When a neutral Ti-on-Pd antisite in TiPdGe (P-6m2) (36-atom cell, from the pure elements) is calculated with DFT-PBEsol, the formation energy is 1.24 eV.

When BiSb3Se4Te2 (P1) is calculated with DFT (LDA), the calculated maximum gap around the Fermi energy is 0.454 eV and the calculated gap between the highest occupied and lowest unoccupied levels is 0.454 eV.

We ran RS-DDH on a Ti-for-Sn substitution in BaLa2SnO6 (P21/c) (substitution level 1/4) and found that its calculated maximum gap around the Fermi energy is 5.611 eV and its calculated gap between the highest occupied and lowest unoccupied levels is 5.611 eV.

We ran DFT-PBEsol on a neutral interstitial B atom in Hf3Ti2Pt3 (P63/mcm) (32 atoms per supercell, pure elements as reference) and found that its formation energy is -0.62 eV.

We ran DFT-HSE06 on a C-for-N substitution in Ba6PdN (R-3) (substitution level 1/4) and found that its mean density of states in a window of roughly ±0.4 eV centred on E_F is 0.806 states/eV per atom.

We ran DFT-HSE06 on Cd substituting for Mg in Mg4Co (I4/m) (1 in 20) and found that its substitutional energy is -0.08 eV.

When Hf2ZrV2Se10 (C2/m) is calculated with HSE06+D3(BJ), the mean density of states in a window of roughly ±0.4 eV centred on E_F is 0.228 states/eV per atom, the spin polarisation in the vicinity of the Fermi level is 38.89 % and the largest local spin magnetic moment μ_spin is 1.675 Bohr magnetons.

We ran DFT-PBEsol on the (101) surface plane of Cs3Au2Br (P4/mmm) (thickness t = 8.0 Å) and found that its calculated energy gap is 1.21 eV.

We ran r²SCAN+D3(BJ) on a nanosheet of Hf3Zr2Se10 (C2/m) (layer count 1) and found that its cleaving energy is 0.35 J m-2.

When Sr5CaSSe3Te2 (Cm) is calculated with DFT-r2SCAN, the hole conductivity effective mass (directional harmonic mean) is 0.453 m_e and the enthalpy of mixing ΔH_mix from the C2/m end members Ca6SSe3Te2 and Sr6SSe3Te2 is 14.85 meV atom⁻¹.

We ran DFT-PBEsol on the (110) surface of Sc5Si2Te2 (Cmce) (12.9 Å film) and found that its surface energy γ is 1.42 J m-2.

We ran DFT (LDA) on a sheet of PoSbBr (P3m1) (2 layers) (remark: doubtful) and found that its valence band maximum below the vacuum level is 6.66 eV.

When LaH2Cl (R-3m) is calculated with rVV10, the m_e* is 3.00 m_e.

We ran r²SCAN+D3(BJ) on a neutral In monovacancy (site 1 of 2) in In3Sn (P4/mmm) (32 atoms per supercell) (remark: doubtful) and found that its mean density of states in a window of roughly ±0.4 eV centred on E_F is 0.469 states/eV per atom.

We ran DFT-r2SCAN on the (110) surface plane of MnPdAl2 (P4/mmm) (thickness t = 6.0 Å) and found that its mean density of states in a window of roughly ±0.2 eV centred on E_F is 0.520 states/eV per atom, its spin polarisation in the vicinity of the Fermi level is -35.90 % and its largest local spin magnetic moment μ_spin is 3.568 Bohr magnetons.

We ran DFT-r2SCAN on Pd5AuAs (P4/mmm) and found that its mean density of states in a window of roughly ±0.4 eV centred on E_F is 0.507 states/eV per atom.

When a nanosheet of CdAt2 is calculated with TASK, the electron affinity is 3.14 eV.

When a neutral Al antisite on the Cu site (site 1 of 2) in CaCu6Al6 (C2/m) (26 atoms per supercell) is calculated with r²SCAN+D3(BJ)-ATM, the mean density of states in a window of roughly ±0.4 eV centred on E_F is 0.239 states/eV per atom.

We ran DFT-PBEsol on the (11-20) surface plane of FeCo2Ni2 (R3m) (thickness t = 3.7 Å) (remark: doubtful) and found that its spin polarisation in the vicinity of the Fermi level is -75.78 %.

When Fr4Mg2SeS3 (Cm) is calculated with MS-PBEl, the E_f is -1.27 eV per atom.

When YCo2P2 (P-3m1) is calculated with MS2, the mean density of states in a window of roughly ±0.4 eV centred on E_F is 0.667 states/eV per atom.

We ran DFT-PBEsol on a neutral Pd monovacancy in K2PdF3Cl (Amm2) (28 atoms per supercell, pure elements as reference) and found that its formation energy is 3.09 eV.

When Ni substituting for Au in LaAu2ZnGa (I-4m2) (1 in 10) is calculated with DFT-r2SCAN, the unit cell dimension a is 4.350 Å, the cell length c is 10.90 Å, the average nearest-neighbor distance at the 5-coordinate dopant site is 2.414 Å and the change in average atomic volume is -1.819 %.

We ran r²SCAN+SOC on a neutral Zn monovacancy (5-fold site) in Ca2Zn3Ga4Si (P-4m2) (30 atoms per supercell) and found that its mean density of states in a window of roughly ±0.4 eV centred on E_F is 0.274 states/eV per atom.